DFT results

α-quartz SiO₂ (P3₂21), P_O, total spin moment of 1 μB in the +2 charge state and 2 μB in the +1 charge state, with a metastable structure in the +2 charge state by HSE06 (remark: it has rearranged away from the named sites; the spin is unsure) → configuration coordinate displacement ΔQ for the +2/+1 transition 8.09 amu^½ Å, largest shift in atomic position between the relaxed +2 and +1 charge states 0.65 Å
an O vacancy holding one H in amorphous InGaZnO4 of low density (5.53 g/cm³), mean over sites by HISS (remark: a learned potential made the glass; not checked against measurements; leaves out levels buried in the valence band, so may be too shallow; some of its traps are shallow in r2SCAN, and may ionise in a larger cell) → occupied defect-state KS energy minus CBM energy, charge -1 -1.57 eV
free pair of neutral beryllium and carbon atoms, spin-polarized (unrestricted), lowest state found by scalar-relativistic r2SCAN → net number of unpaired spins at a separation of 1.2 Å 2, net number of unpaired spins at a separation of 1.3 Å 4, net number of unpaired spins at a separation of 1.4 Å 4
[CrO₂F₂] species in an aqueous medium, singlet with a tetrahedral ligand arrangement by ωB97M-V/SMD//B3LYP-D4 with no outer waters → net atomic charge of chromium from intrinsic atomic orbitals 1.61 e, ⟨q_IAO⟩ of the F ligands -0.46 e, average IAO charge per oxo ligand -0.35 e
gaseous Ni(PF3)2⁺, doublet, cation of: bis(trifluorophosphine)nickel by ωB97X-D3(BJ) → r(Ni-P) (center to ligand) 2.263 Å, P–Ni–P angle 179 °
hydrogen-occupied oxygen vacancy (one H) in a-In-Ga-Zn-O, metal atomic ratio In:Ga:Zn = 3:2:1 by HSE06 (relaxed in HSE06) (remark: a learned potential made the glass; not checked against measurements) → SD over sites of the vacancy-filling reaction energy per H atom, H₂ gas as source, charge 0 before and +1 after filling, EF = E_CBM 0.37 eV, SD over sites of the vacancy-filling reaction energy per H atom, H₂ gas as source, charge +2 before and +1 after filling, EF = E_CBM 0.31 eV
free pair of neutral selenium and rubidium atoms, most stable electronic state found, E = 0 for the dissociated atoms by scalar-relativistic MP2 (remark: not checked against measurements) → interatomic potential at 1.4 Å 34.29 eV, interatomic potential at 1.5 Å 23.45 eV, interatomic potential at 1.6 Å 16.23 eV, interatomic potential at 1.8 Å 7.358 eV, interatomic potential at 2 Å 2.607 eV, interatomic potential at 2.2 Å 0.053 eV
an isolated pair of neutral H and W atoms, lowest electronic state found, head-on collision, by centre-of-mass energy by scalar-relativistic CCSD(T) (remark: not checked against measurements) → apsis of the collision at 300 eV 0.368 Å, apsis of the collision at 1000 eV 0.2221 Å, apsis of the collision at 3000 eV 0.1287 Å
hcp Ru, F diffusing interstitially, path: the lowest for long-range travel along one line by RPBE (remark: the same calculation in PBEsol missed its lab check) → volume of migration, defined as +∂Em/∂p 0.0 Å³, ∂Em/∂ε_biax in the (001) plane, tensile strain positive -246 meV/%, strain sensitivity of the diffusion (migration) barrier, ∂Em/∂ε, uniaxial stress along [100], tension positive -92 meV/%
unmodified β-Ga₂O₃(010) surface, reaction GaCl3* + CO(g) → GaCl3(CO)* at a top Ga atom (originally bonded to 3 O), surface area of 1.37 nm² per cell by RPBE//r2SCAN+rVV10 (remark: not checked against measurements; a state may be metastable; the surface is metastable, as it has a lower form) → reaction energy for uptake of the ligand 0.73 eV
monoclinic HfO₂, W_Hf, spin magnetic moments of 2 and 3 μB in charge states 0 and -1, respectively by HSE06 (remark: from an extrapolated curve; such values missed their lab check) → ΔE_rel at q = -1, initial geometry q = 0 1.38 eV, HR factor, q = -1, starting at the q = 0 geometry 47
rutile TiO2 with 1 Y for Ti and 1 F for O in 8 formula units, lowest arrangement found, stress-free, space group Cm, the ideal rutile cell's axes a ≤ b by PBEsol (remark: the same calculation in r2SCAN+rVV10 missed its lab check; undoped rutile TiO2 comes out much too soft) → a-axis soft-mode frequency 176 1/cm, b-axis soft-mode frequency 176 1/cm, soft-mode frequency along the c axis 117 1/cm, soft-mode share of the a-axis lattice permittivity 0.63, Δε_soft/ε_ion along b 0.63, soft-mode fraction of the ionic dielectric tensor component ε_ion,cc 0.29
Si-I, F_Si, charge-neutral, 1 unpaired spin, F relaxed off-center to an interstitial-like position next to a vacancy, 1 × 10²⁰ defects per cm³ by PBEsol (partly with r2SCAN force constants) + T-matrix and Boltzmann transport (remark: the same calculation in r2SCAN missed its lab check; leaves out scattering by the defect's spin or reorientation; rough, as its spin state depends on the k-points; rough, as an atom is too loosely held to be harmonic) → average phonon-defect scattering rate at 1 THz due to the mass difference only 0.0033 ns⁻¹, average phonon-defect scattering rate at 1.5 THz due to the mass difference only 0.018 ns⁻¹, average phonon-defect scattering rate at 2 THz due to the mass difference only 0.063 ns⁻¹, average phonon-defect scattering rate at 3 THz due to the mass difference only 0.69 ns⁻¹, average phonon-defect scattering rate at 4 THz due to the mass difference only 3.9 ns⁻¹, average phonon-defect scattering rate at 6 THz due to the mass difference only 8.4 ns⁻¹
Pb2ZrTiO6 (R3m), interstitial W by r2SCAN with HSE06 band edges (remark: a lower state may be missing) → most positive stable charge 6 e
monoclinic ordered Hf₀.₅Zr₀.₅O₂ (Pc), N_O, polar orthorhombic phase, Hf and Zr in alternate (001) planes, charge 0, spin 1/2, on the O site with 2 Hf and 1 Zr at a mean 2.11 Å, about C1 symmetry, nucleus: O with 2 Hf at 2.13 to 2.26 Å and 2 Zr at 2.13 to 2.28 Å, 2.84 Å from the atom with the most spin by HSE06 (remark: this charge is never the stable one) → Fermi contact hyperfine coupling a_iso of ¹⁷O -6.91 MHz, ¹⁷O axial hyperfine parameter b with A∥ = a + 2b -3.83 MHz, quadrupolar coupling constant χ of oxygen-17 -1.19 MHz, η 0.60, Voronoi spin population of the atom 0.023 electrons, Ns↑ − Ns↓ in the atom's PAW sphere 0.001 electrons
Ge(110) slab with H atoms on the remaining surface sites, band of the Ge-H stretch of GeH bonded to four Ge (one mode per cell) at the reacting site after the step GeH3* → GeH* + H2(g) (at two bonded surface atoms (Ge-GeH3 and Ge-H)), in-plane cell area of 1.4 nm² by r2SCAN+rVV10 (remark: the product may have lower forms) → harm. freq. 2029 1/cm, anharmonicity-corrected wavenumber (Morse model) 1946 1/cm, harmonic wavenumber after deuteration (H → D) 1444 1/cm
free pair of neutral arsenic and molybdenum atoms, spin-polarized (unrestricted), lowest state found by scalar-relativistic MP2 (remark: unlike r2SCAN's) → net number of unpaired spins at a separation of 1.3 Å 1
hexagonal Pd₂As, r2SCAN-optimized geometry by LAK → ballistic-limit conductance per cross-sectional area, current crossing the (0001) plane 0.497 ×10¹⁵ S/m², ballistic-limit conductance per cross-sectional area, current crossing the (101̄0) plane 0.524 ×10¹⁵ S/m², ballistic-limit conductance per cross-sectional area, current crossing the (112̄0) plane 0.532 ×10¹⁵ S/m², ballistic-limit conductance per cross-sectional area, current crossing the (101̄1) plane 0.498 ×10¹⁵ S/m²
peroxide O-O dimer (self-trapped holes, defect charge +2) in amorphous Ga-Zn-O (1:1 Ga:Zn), within a few Å of an O site at EV, initial d(O–Zn) = 1.89, 1.90, 1.91 Å by HSE06 (relaxed in HSE06) (remark: a learned potential made the glass; not checked against measurements, and a related check on crystals missed; one site in one model; a lower form of another sort isn't counted) → effective Hubbard correlation energy U of the defect -0.12 eV
BH adsorbed on Rh(111) by optB88-vdW//rev-vdW-DF2 (remark: the same calculation in rev-vdW-DF2 missed its lab check) → energy of formation from BH₃(g) and H₂(g) -1.84 eV
SiCl-covered Si-terminated PtSi(011) (cell axes b < a < c), in-plane cell area 1.58 nm² by rev-vdW-DF2 (remark: not checked against measurements; lies above a mixture of thinner and denser layers in rev-vdW-DF2) → Ē_f per adsorbate (θ = 5.1 nm⁻², zero of energy: SiH₄(g), HCl(g), H₂(g)) -1.32 eV
gas-phase dissociation Mg(NH2)(OiPr) → Mg(OiPr) + NH2 by PBE0-D3(BJ)//ωB97X-D3(BJ) (remark: not checked against measurements) → 0 K bond dissociation energy 3.32 eV
β-Si3N4(0001) with 6.0 NH2 and 6.0 NH per nm², C atom (in C3H12HfN3; bonded to 2 H, N and C) of the adsorbed product of the step N-Hf(NH2)(NEtMe)2* + NH3 → N-Hf(NH2)2(NEtMe)* + HNEtMe (earlier: Hf(NEtMe)4 binds at N-H and loses NEtMe as HNEtMe, then NH3 replaces the grafted group's NEtMe with NH2, releasing HNEtMe), coverage 0.67 per nm² by PBEsol ΔSCF on r2SCAN+rVV10 geometries (remark: not checked against measurements; the product may have lower forms) → C 1s core-level shift with respect to C bound to 2 H, N and C in gaseous TEMAH -1.34 eV
cubic W (Im3̄m), [100] tensile deformation with full transverse and shear relaxation by r2SCAN → length of the most stretched W–W bond at 0% tensile strain 3.167 Å, length of the most stretched W–W bond at 1% tensile strain 3.199 Å, length of the most stretched W–W bond at 2.5% tensile strain 3.246 Å, length of the most stretched W–W bond at 5% tensile strain 3.325 Å, length of the most stretched W–W bond at 7.5% tensile strain 3.404 Å, length of the most stretched W–W bond at 10% tensile strain 3.484 Å